A surface O atom (bonded to 3 Hf, and to Mg of the adsorbate; 1.8 Å below the adsorbate-free surface's top heavy atom) beside the adsorbed product of the step O-H* + MgCp2 → O-Mg(C5H5)* + CpH on hydroxylated m-HfO2(-111) with 2.3 terminal OH, 2.3 bridging OH and 2.3 H2O per nm² (surface coverage 0.76 nm⁻²) was studied in HSE06 ΔSCF on r²SCAN+rVV10 geometries (remark: its lab check passed, but had no case like this; the product may have lower forms), where its core-level O 1s binding energy (from the vacuum level of the adsorbate-free surface, calibrated to one measured line) equals 534.62 eV and its core-level O 1s binding-energy shift (relative to the substrate's own line) equals -0.11 eV.
A surface O atom (bonded to Si, and to Ti of the adsorbate; 0.2 Å below the adsorbate-free surface's top heavy atom) beside the adsorbed product of the step O-Ti(C5Me5)(OMe)2* + O3 → O-Ti(OMe)2(C5Me5O3)* (earlier: Ti(C5Me5)(OMe)3 binds at O-H and loses OMe as MeOH) on (101) face of alpha-cristobalite SiO2 carrying 4.9 hydroxyls per square nanometre as single silanols (surface coverage 0.61 nm⁻²) was studied in PBEsol ΔSCF on r²SCAN+rVV10 geometries (remark: its lab check passed, but had no case like this; the product may have lower forms), where its core-level O 1s binding energy (from the vacuum level of the adsorbate-free surface, calibrated to one measured line) equals 536.87 eV and its core-level O 1s binding-energy shift (relative to the substrate's own line) equals -1.07 eV.